Computed values

compound; space group; method; remark; formation energy [eV per atom]
In3GaNSb3; Amm2; rSCAN; doubtful: it includes the strain energy of another functional's geometry; -0.01
Na2Mg2GeSe; Pmm2; DFT (PBEsol); -; -0.37
LiMn6In3Sb3; P-6m2; SevenNet-0 (machine-learned potential); -; 0.02
CdZnSi; P-6m2; optB88-vdW; -; 0.28